{"compound": "Ga2O3", "space_group": "R-3c", "system": "corundum-type structure, in tension along [10-10], other stresses relaxed", "method": "RPBE", "remark": "not checked against measurements", "nominal tensile strain at the stress maximum [%]": 8.4}
{"compound": "RuCp2 adsorbed on AlN(0001), with OH on three in four of the top Al atoms and H2O on the rest", "system": "coverage 1.00 per nm², intact", "method": "HSE06-D3//r²SCAN+rVV10", "remark": "not checked against measurements; the slab has an unscreened polarization field; the surface is metastable, as it has a lower form; a bond of the surface opens", "adsorbate binding energy Eb (more negative = stronger binding) [eV]": -0.61}
{"compound": "α-cristobalite SiO2(101) surface with 4.9 single silanol groups per nm²", "system": "C atom (in C4H12NO3Si; bonded to 2 H, N and C) of the adsorbed product of the step O-SiH2(NEt2)* + O3 → O-SiH2(NEtCHMe-OOOH)* (earlier: SiH2(NEt2)2 binds at O-H and loses NEt2 as HNEt2), coverage 0.61 per nm²", "method": "PBEsol ΔSCF on r²SCAN+rVV10 geometries", "remark": "its lab check passed, but had no case like this; the product may have lower forms", "C 1s core-level binding energy (CLBE, from the surface's pre-adsorption vacuum level, aligned to one measured peak) [eV]": 291.39}
{"compound": "NbC", "space_group": "Fm-3m", "system": "in tension along [110], other stresses relaxed", "method": "r²SCAN", "elastic modulus E in the small-strain limit [GPa]": 489}
{"compound": "Zr at the coincidence-site interface formed by Ru(0001) and 3C-SiC(111) with Si termination", "system": "one solute atom per 0.76 nm², matched at 4:3 surface cells, rotated by 30°, SiC strained by 1.4% and 1.4%", "method": "RPBE", "remark": "the same calculation in r2SCAN missed its lab check; an idealized interface, with no sites tried inside the SiC; a lower, rearranged form on a fracture surface isn't counted; includes a transfer of charge that parted faces wouldn't have", "free-surface minus interface segregation energy per solute atom (Rice-Wang, negative = embrittling), with the solute on the SiC fracture surface [eV]": 1.52}
{"compound": "H in-diffusion at Si-terminated ZrSi2(021)", "system": "axes c < a < b, the most weakly bound atom of an adsorbed layer of 9.8 H atoms/nm² (6 per cell), with the others left on the surface, from its most stable site on the surface to that up to 2.58 Å deep", "method": "RPBE on rescaled rev-vdW-DF2 geometries", "remark": "not checked against measurements", "overall energy barrier without zero-point correction [eV]": 1.18}
{"compound": "a Si dangling bond (backed by two C and one N) with As in place of the Si near the interface of nitrided SiO2 on 4H-SiC(11-20)", "system": "0.7 Å into the 4H-SiC from interface 2", "method": "HSE06", "remark": "one site in one model", "total spin magnetization in charge state +1 [μB]": 1, "d_min of the As atom (bond to N, q = +1) [Å]": 1.839, "intrinsic atomic orbital (IAO) partial charge of As in charge state +1 [e]": 1.02, "largest Hirshfeld-projected spin on any one atom, an As atom, charge state +1 [μB]": 0.44}
{"compound": "InP", "system": "Cl_P center, neutral, Cl relaxed off the site, like an interstitial beside a vacancy", "method": "r²SCAN", "remark": "rough, as an atom is too loosely held to be harmonic", "spring constant for stretching between chlorine and each of the 2 closest indium atoms adjacent to it or to its initial position [eV/Å²]": 2.8, "k_stretch(Cl–In) for the 3rd–4th closest In to Cl among those adjacent to it or to its initial site [eV/Å²]": 0.6}
{"compound": "ScAl3", "space_group": "Pm-3m", "system": "Cl randomly substituted for Al, 5.8 per 100 lattice sites, or 8% of the Al sites", "method": "PBEsol", "remark": "many defects may have changed form on relaxing", "electronic density of states at the Fermi energy, N(EF) [states/(eV atom)]": 0.40}
{"compound": "ordered Ga0.75Al0.25P", "space_group": "P-43m", "system": "Ge_Ga center, an ordered alloy, with the pure elements as reservoirs", "method": "HSE06", "remark": "not checked against measurements", "formation energy for EF in the middle of the band gap [eV]": 1.18, "most stable charge state with the Fermi level at midgap [e]": 1, "defect formation energy at the valence band maximum (q = +1) [eV]": 0.04, "defect formation energy at the valence band maximum (q = 0) [eV]": 2.10}
{"compound": "the reaction BH3* → BH2* + H* on Mo(321) precovered with 3.6 N(CH3)2 per nm²", "system": "1.11 nm² cell", "method": "harmonic transition-state theory on optB88-vdW//rev-vdW-DF2", "remark": "the same calculation in rev-vdW-DF2 missed its lab check on clean surfaces' barriers; any barrier to entering the layer is left out", "base-10 logarithm of the reaction probability per incident gas molecule at 300 °C, if not blocked by the layer": 0.0}
{"compound": "In-Ga-Zn oxide (amorphous, 1:1:2 metal atomic ratio)", "system": "Ga atom (bonded to 4 O; 3.04 Å from the defect) at an O vacancy (charge +2; the missing O was bonded to 1 Ga and 2 Zn; nearest metals Zn at 2.4 Å, Zn at 2.5 Å, Ga at 3.0 Å, Zn at 3.1 Å and Ga at 3.3 Å)", "method": "LAK on r²SCAN geometries", "remark": "such values missed their lab check; a learned potential made the glass; the sign means little, as η is near 1", "C_Q(⁷¹Ga) [MHz]": 18.0}
{"compound": "reaction Al(dmap)I* → AlI* + dmap* on Al/Cu-terminated η2-CuAl(001) (axes b < c < a)", "system": "dmap: 1-dimethylamino-2-propoxide", "method": "harmonic transition-state theory on RPBE//rev-vdW-DF2", "remark": "DFT didn't follow the whole path", "200 °C forward rate constant, log10(k/s⁻¹)": 1.9, "300 °C forward rate constant, log10(k/s⁻¹)": 3.8, "400 °C forward rate constant, log10(k/s⁻¹)": 5.2, "300 °C reverse rate constant per site at unit coverages, log10(k/s⁻¹)": 8.1}
{"compound": "In-Ga-Zn oxide (amorphous, 5:1:6 metal atomic ratio)", "system": "O atom (bonded to 2 In and 2 Zn at 1.92 to 2.52 Å), defect-free, quenched sample 7", "method": "r²SCAN with semicore states", "remark": "such values missed their lab check; a learned potential made the glass", "¹⁷O QCC (C_Q) [MHz]": 3.58}
{"compound": "H2O2/F⁻-mediated oxidation of the Ge-Ge bond of GeH2(OH)-GeH3 (cluster model for Ge) in water", "system": "3 further explicit waters, etchant at 1 mol/L, its parts already together, one-step oxidation", "method": "ωB97M-V/C-PCM//B3LYP-D4", "remark": "this method missed its lab check; ωB97M-V's barriers for Ge and SiGe are far above those from measured etch rates", "ΔG‡ at 25 °C (maximum rise in G from the reactants or any prior minimum) [kJ/mol]": 118.3, "lg(k/s⁻¹) per bond from Eyring theory at 25 °C and c(preassociated etchant) = 1 mol/L": -7.9}
{"compound": "6-atom Pd nanocluster on a single-layer 1T-PtSe2 nanosheet", "system": "unreacted with the surface", "method": "PBEsol", "remark": "the same calculation in r2SCAN+rVV10 missed its lab check; rests on an intact structure that is metastable against reacting with the surface", "total energy difference, heaped or upright configuration minus flat-lying configuration [eV]": 0.18}
{"compound": "[B(C2H3O2)2(OH)(H2O)] dissolved in water", "system": "tetrahedral, singlet, ligand bound by 2 carboxyl O; ligand, in any protonation state: acetate", "method": "ωB97M-V/SMD//B3LYP-D4 with 12 explicit outer waters", "intrinsic atomic orbital charge summed over the explicit outer waters [e]": 0.07}
{"compound": "the gas-phase ligand exchange Ti(N(CH3)2)3Cp + SiH2Cl2 → Ti(N(CH3)2)2CpCl + SiH2ClN(CH3)2", "method": "ωB97X-D3(BJ)", "entropy of reaction at 298 K and 1 bar [J/(mol K)]": 3.8, "ZPE correction to ΔH_rxn [kJ/mol]": 4.5}
{"compound": "bare Al(111) surface", "system": "ordered monolayer of the amine C4H11N (R-NH2 → RNH2*, R = butyl)", "method": "r²SCAN+rVV10 on rev-vdW-DF2 geometries", "remark": "this kind of calculation missed its lab check", "packing density with the lowest energy per molecule among 3.63, 4.15 and 4.84 [molecules/nm²]": 3.63}
{"compound": "reaction SiHCl3* → SiCl3* + H* on Si-terminated MnP-type RhSi(011) (axes b < a < c) precovered with 3.8 CH2CHCH2 per nm²", "system": "1.58 nm² cell", "method": "harmonic transition-state theory on r²SCAN+rVV10//rev-vdW-DF2", "remark": "the same calculation in rev-vdW-DF2 missed its lab check on clean surfaces' barriers; the layer has a lower arrangement that the search missed; the layer rearranges into a higher form than its reference, and a lower one may exist; may be too fast, as any rise to the separated fragments isn't counted; further bonds break past the saddle", "200 °C forward rate constant, log10(k/s⁻¹)": 6.5, "300 °C forward rate constant, log10(k/s⁻¹)": 7.4, "400 °C forward rate constant, log10(k/s⁻¹)": 8.0}
{"compound": "NiGe", "space_group": "Pnma", "system": "MnP-type structure, axes b < a < c, in tension along [100], other stresses relaxed", "method": "r²SCAN", "elastic modulus E in the small-strain limit [GPa]": 139}
{"compound": "gaseous IrOCl4", "system": "name: tetrachlorooxoiridium", "method": "r²SCAN-D4//ωB97X-D3(BJ)", "remark": "not checked against measurements; this method's vertical and adiabatic electronic energies are in an impossible order, so at least one is poor", "adiabatic IE with rearrangement upon ionization [eV]": 10.37}
{"compound": "free sheet of graphene", "system": "one impact of a neutral 25 eV F atom, incident along the normal, on a line that passes 1.10 Å from C at the top and 1.11 Å from C at the top, slab at 0 K", "method": "r²SCAN molecular dynamics", "remark": "not checked against measurements; one trajectory, not a mean", "kinetic energy of the transmitted F [eV]": 3.30, "share of its energy that the transmitted F keeps [%]": 13.2, "exit angle of the transmitted F (from the normal) [degrees]": 13, "scattering angle of the transmitted F (from its incident direction) [degrees]": 13}
{"compound": "polar Pca2₁ HfO2 with cation-site fractions of 6.25% La and 6.25% V", "system": "stress-free, one quasi-random Hf28La2V2O64 cell", "method": "r²SCAN", "remark": "not checked against measurements", "mean electronic dielectric constant": 4.88}